With DFT-PBEsol, we obtain for Mo/Rh(111) (single Mo adatom, 0.25 ML Cl) (remark: it has partly or wholly broken a bond of the surface; the added element's arrangement is assumed) a distance to the nearest Rh atom (at the easiest hop's saddle) of 2.25 Å, a height above the clean surface's outermost atom (at the easiest hop's saddle) of -0.12 Å, a Bader charge (at the easiest hop's saddle) of 1.08 e and a magnitude of its Hirshfeld spin moment (at the easiest hop's saddle) of 0.00 μB.

Calculations on phosphorus hopping between interstitial positions in ruthenium monoaluminide (Pm-3m, No. 221) with DFT (r2SCAN) (remark: not checked against measurements) yield a migration barrier for diffusion in three dimensions (without zero-point energy) of 0.36 eV and a migration barrier for diffusion in three dimensions (with zero-point energy) of 0.32 eV.

Calculations on a slab model of the orthorhombic Pca21 Hf$_{0.5}$Zr$_{0.5}$O$_{2}$ (001) surface (free-standing, 6 cation layers) (alternating hafnium and zirconium planes, polar c axis, lattice relaxed in the film plane, areas taken as cut, both faces bare and named by the polarization as cut) with PBEsol on r²SCAN+rVV10 geometries (remark: not checked against measurements; the film left that phase as it relaxed, and what it became depends on the search) yield an excess energy per surface area (mean of both faces, relative to the crystal) of 0.929 J/m², an energy relative to the bulk monoclinic (P21/c) phase of 311.3 meV per cation and a vacuum level at the polarization's positive face minus that at its negative face of 0.01 eV.

Calculations on gaseous AlFI (name: fluoroiodoaluminium) with binary-encounter-Bethe (BEB) theory on Hartree-Fock orbitals with an ωB97M-V threshold (remark: not checked against measurements) yield a total electron-impact ionization cross section at 10 eV of 0.233 Å², a total electron-impact ionization cross section at 12 eV of 1.01 Å², a total electron-impact ionization cross section at 15 eV of 2.56 Å², a total electron-impact ionization cross section at 20 eV of 4.69 Å², a total electron-impact ionization cross section at 30 eV of 7.22 Å² and a total electron-impact ionization cross section at 50 eV of 8.74 Å².

With DFT (r2SCAN), we obtain for an extra Al atom in porous organosilicate dielectric (SiCOH) with 2 CH3 : 3 Si (charge state q = 0, lowest-energy site per supercell, averaged over supercells) (remark: the glass is a bond-switching model) a Bader charge of Al of 2.05 e and a net spin moment of 1 μB.

With PBEsol ΔSCF on r²SCAN+rVV10 geometries, we obtain for a C atom (bonded to 2 H and C; one of 2 alike) of gaseous ethylene (C2H4) (molecule in vacuo) a core-level C 1s binding energy (from the vacuum level, calibrated to one measured line) of 290.93 eV and a core-level C 1s binding-energy shift (relative to C bonded to 4 H in gaseous CH4) of 0.09 eV.

Calculations on the gas-phase silylation RuCp2 + SiH4 → Ru(SiH3)Cp + CpH with transition-state theory with Eckart tunneling on r²SCAN-D4//ωB97X-D3(BJ) (remark: not checked against measurements; in ωB97M-V at 300 °C it's limited by the products' separation, so only an upper bound) yield a log10 of the rate constant in cm³ molecule⁻¹ s⁻¹ (100 °C, high-pressure limit) of -50.8, a log10 of the rate constant in cm³ molecule⁻¹ s⁻¹ (200 °C, high-pressure limit) of -41.2, a log10 of the rate constant in cm³ molecule⁻¹ s⁻¹ (300 °C, high-pressure limit) of -34.9 and a log10 of the rate constant in cm³ molecule⁻¹ s⁻¹ (400 °C, high-pressure limit) of -30.5.

Calculations on the band of the rock of SiH3 bonded to Si (mixed with the motion of the slab's own bonds; 2 modes per cell) at the reacting site after the step SiH4(g) → SiH3* + H* (at the two atoms of one dimer (bare Si and bare Si)) on clean Si0.5Ge0.5(001)-2×1 (A$_{cell}$ = 2.5 nm²) with rev-vdW-DF2 (remark: the product may have lower forms) yield a harmonic wavenumber (intensity-weighted mean) of 496 cm-1.